According to r2SCAN, an O atom (bonded to 2 In, 1 Ga and 1 Zn; 3.82 Å from the defect) at interstitial H (charge -1; as H on metal; nearest metals Ga at 1.6 Å, In at 2.5 Å, In at 2.5 Å, Zn at 2.6 Å and Ga at 2.6 Å) in amorphous InGaZnO$_{4}$ with a low mass density of 5.53 g cm⁻³ (remark: such values missed their lab check; a learned potential made the glass; usually not the lowest form at this charge) has a nuclear quadrupole coupling constant C_Q of ¹⁷O of -2.69 MHz and an asymmetry η$_{Q}$ of the quadrupole coupling tensor of 0.33.